With SCAN, we obtain for IrSn (space group R3̄m, #166) (remark: doubtful: it includes the strain energy of another functional's geometry) an energy relative to the Cmcm structure of 428.4 meV/atom. Calculations on NTe (space group P6̄m2, #187) with RPA@r2SCAN yield an energy relative to the Cmcm structure of 617.9 meV/atom. With RPA@r2SCAN, we obtain for BrI (space group Cmcm, #63) (relaxed from Cmc2_1) (remark: doubtful: it includes the strain energy of another functional's geometry) an energy relative to the Cmcm structure of 0.17 meV/atom. Calculations on Hf3Fe (space group P4/mmm) with LDA+SOC (remark: doubtful: it includes the strain energy of another functional's geometry) yield an energy relative to the Cmcm structure of 70.16 meV/atom.